First-principles data

According to HSE, CaZrNbVO8 (space group I-4m2) (remark: doubtful: it includes the strain energy of another functional's geometry) has a CaZrV2O8–CaZrNb2O8 mixing energy (I-4m2 endmembers as reference) of -14.90 meV per atom.